r2SCAN meta-GGA gives La$_4$AsS$_7$ [P$\bar{4}$m2, #115] a C33 of 144.3 GPa, a C44 of 40.85 GPa, a ν$_{VRH}$ of 0.283, a longitudinal sound speed in the polycrystalline material of 5.194 km s⁻¹, a speed of sound (shear waves, polycrystal) of 2.857 km s⁻¹ and an elastic Debye temperature θ$_D$ of 333.3 K. HSE06 hybrid DFT gives Nb$_2$Ti$_2$BiSb [I4mm, #107] a C33 of 229.7 GPa, a C44 of 9.64 GPa and a ν$_{VRH}$ of 0.398. DFT (PBEsol) predicts that K5CuO2Te [P4/mmm] has a C33 of 51.18 GPa, a C44 of 7.68 GPa, a ν$_{VRH}$ of 0.301, a longitudinal sound speed in the polycrystalline material of 3.810 km s⁻¹, a speed of sound (shear waves, polycrystal) of 2.032 km s⁻¹ and an elastic Debye temperature θ$_D$ of 222.1 K. DFT-LDA predicts that boron monosulfide [P$\bar{3}$m1, #164] has a C33 of 28.02 GPa, a C44 of 5.45 GPa and a ν$_{VRH}$ of 0.207. DFT (PBEsol) predicts that LiYO$_2$ [P4/nmm, #129] has a C33 of 241.5 GPa, a C44 of 2.28 GPa and a ν$_{VRH}$ of 0.394. DFT (PBEsol) gives Ti4Al3 [P6/mmm] a C33 of 235.8 GPa, a C44 of 90.39 GPa, a ν$_{VRH}$ of 0.185, a longitudinal sound speed in the polycrystalline material of 7.885 km s⁻¹, a speed of sound (shear waves, polycrystal) of 4.903 km s⁻¹ and an elastic Debye temperature θ$_D$ of 639.9 K. DFT (PBEsol) gives magnesium telluride [R3m, #160] a C33 of 56.64 GPa, a C44 of 9.90 GPa, a ν$_{VRH}$ of 0.358, a longitudinal sound speed in the polycrystalline material of 3.683 km s⁻¹, a speed of sound (shear waves, polycrystal) of 1.730 km s⁻¹ and an elastic Debye temperature θ$_D$ of 180.1 K. DFT (PBEsol) gives W$_3$Co$_2$Al$_3$ [P$\bar{6}$2m, #189] (same cell size and shape as Ti$_3$Co$_2$Al$_3$) a C33 of 235.1 GPa, a C44 of 82.40 GPa, a ν$_{VRH}$ of 0.362, a longitudinal sound speed in the polycrystalline material of 5.075 km s⁻¹, a speed of sound (shear waves, polycrystal) of 2.362 km s⁻¹ and an elastic Debye temperature θ$_D$ of 326.3 K. DFT (PBEsol) gives LaMoSbO$_6$ [P312, #149] a C33 of 131.6 GPa, a C44 of 53.55 GPa, a ν$_{VRH}$ of 0.335, a longitudinal sound speed in the polycrystalline material of 5.541 km s⁻¹, a speed of sound (shear waves, polycrystal) of 2.760 km s⁻¹ and an elastic Debye temperature θ$_D$ of 379.6 K. r2SCAN meta-GGA gives VMoNi$_8$ [P4/m, #83] a C33 of 319.0 GPa, a C44 of 142.3 GPa, a ν$_{VRH}$ of 0.325, a longitudinal sound speed in the polycrystalline material of 6.326 km s⁻¹, a speed of sound (shear waves, polycrystal) of 3.219 km s⁻¹ and an elastic Debye temperature θ$_D$ of 482.0 K. r2SCAN meta-GGA gives CaPtPdGe2 [I-4m2] a C33 of 159.1 GPa, a C44 of 36.60 GPa, a ν$_{VRH}$ of 0.382, a longitudinal sound speed in the polycrystalline material of 3.976 km s⁻¹, a speed of sound (shear waves, polycrystal) of 1.741 km s⁻¹ and an elastic Debye temperature θ$_D$ of 220.0 K. DFT (PBEsol) gives Cd$_2$InVAs$_4$ [I$\bar{4}$, #82] a C33 of 69.87 GPa, a C44 of 12.33 GPa, a ν$_{VRH}$ of 0.406, a longitudinal sound speed in the polycrystalline material of 3.696 km s⁻¹, a speed of sound (shear waves, polycrystal) of 1.469 km s⁻¹ and an elastic Debye temperature θ$_D$ of 167.7 K. r2SCAN meta-GGA predicts that Ca$_2$MnS$_3$ [P$\bar{3}$m1, #164] (remark: not the ground state) has a C33 of 119.0 GPa, a C44 of 43.31 GPa, a maximum local spin moment of 4.380 μ_B, a ν$_{VRH}$ of 0.257, a longitudinal sound speed in the polycrystalline material of 6.357 km s⁻¹ and a speed of sound (shear waves, polycrystal) of 3.634 km s⁻¹. r2SCAN meta-GGA gives Ti$_6$NiBi$_2$ [P$\bar{6}$2m, #189] a C33 of 157.9 GPa, a C44 of 73.95 GPa, a ν$_{VRH}$ of 0.276, a longitudinal sound speed in the polycrystalline material of 5.029 km s⁻¹, a speed of sound (shear waves, polycrystal) of 2.797 km s⁻¹ and an elastic Debye temperature θ$_D$ of 352.0 K. r2SCAN meta-GGA gives K$_2$ScH$_5$ [P4/mmm, #123] (same cell size and shape as K$_2$AlH$_5$) a C33 of 121.1 GPa, a C44 of 16.91 GPa, a ν$_{VRH}$ of 0.306, a longitudinal sound speed in the polycrystalline material of 5.678 km s⁻¹, a speed of sound (shear waves, polycrystal) of 3.003 km s⁻¹ and an elastic Debye temperature θ$_D$ of 402.2 K. r2SCAN meta-GGA predicts that ZrCr$_3$Al$_2$C$_2$ [P3m1, #156] has a C33 of 313.2 GPa, a C44 of 137.9 GPa, a ν$_{VRH}$ of 0.212, a longitudinal sound speed in the polycrystalline material of 7.876 km s⁻¹, a speed of sound (shear waves, polycrystal) of 4.761 km s⁻¹ and an elastic Debye temperature θ$_D$ of 677.9 K. r2SCAN meta-GGA gives Ba$_2$Ni$_2$Pd$_2$Sb$_3$ [I$\bar{4}$m2, #119] (same cell size and shape as Ba$_2$Pt$_2$Pd$_2$Sb$_3$) a C33 of 92.56 GPa, a C44 of 28.83 GPa, a ν$_{VRH}$ of 0.290, a longitudinal sound speed in the polycrystalline material of 3.655 km s⁻¹, a speed of sound (shear waves, polycrystal) of 1.986 km s⁻¹ and an elastic Debye temperature θ$_D$ of 223.8 K. DFT (PBEsol) gives Ga3Se3S [R-3m] a C33 of 113.3 GPa, a C44 of 18.37 GPa, a ν$_{VRH}$ of 0.364, a longitudinal sound speed in the polycrystalline material of 4.186 km s⁻¹, a speed of sound (shear waves, polycrystal) of 1.933 km s⁻¹ and an elastic Debye temperature θ$_D$ of 233.6 K. SOGGA11-X gives KTlBr$_2$ [R$\bar{3}$m, #166] a C33 of 24.74 GPa, a C44 of 12.33 GPa, a ν$_{VRH}$ of 0.316, a longitudinal sound speed in the polycrystalline material of 2.511 km s⁻¹, a speed of sound (shear waves, polycrystal) of 1.302 km s⁻¹ and an elastic Debye temperature θ$_D$ of 129.3 K. DFT (PBEsol) predicts that HfZrAsP [P$\bar{6}$m2, #187] has a C33 of 248.4 GPa, a C44 of 135.4 GPa, a ν$_{VRH}$ of 0.253, a longitudinal sound speed in the polycrystalline material of 5.512 km s⁻¹, a speed of sound (shear waves, polycrystal) of 3.168 km s⁻¹ and an elastic Debye temperature θ$_D$ of 395.6 K. HSE06 hybrid DFT gives NiWP2 [P63/mmc] a C33 of 359.8 GPa, a C44 of 158.0 GPa, a ν$_{VRH}$ of 0.259, a longitudinal sound speed in the polycrystalline material of 6.265 km s⁻¹, a speed of sound (shear waves, polycrystal) of 3.574 km s⁻¹ and an elastic Debye temperature θ$_D$ of 499.9 K. r2SCAN meta-GGA gives CsPdO6Br [P312] a C33 of 68.05 GPa, a C44 of 12.02 GPa, a ν$_{VRH}$ of 0.312, a longitudinal sound speed in the polycrystalline material of 4.483 km s⁻¹, a speed of sound (shear waves, polycrystal) of 2.344 km s⁻¹ and an elastic Debye temperature θ$_D$ of 306.6 K. DFT (PBEsol) predicts that CsScS$_2$ [P6$_3$/mmc, #194] (same cell size and shape as CsTmS$_2$) has a C33 of 75.69 GPa, a C44 of 20.84 GPa, a ν$_{VRH}$ of 0.211, a longitudinal sound speed in the polycrystalline material of 4.161 km s⁻¹, a speed of sound (shear waves, polycrystal) of 2.517 km s⁻¹ and an elastic Debye temperature θ$_D$ of 274.6 K. r2SCAN meta-GGA gives HfTi$_3$N$_2$ [P4mm, #99] a C33 of 289.8 GPa, a C44 of 123.5 GPa, a ν$_{VRH}$ of 0.248, a longitudinal sound speed in the polycrystalline material of 6.907 km s⁻¹, a speed of sound (shear waves, polycrystal) of 4.000 km s⁻¹ and an elastic Debye temperature θ$_D$ of 561.7 K.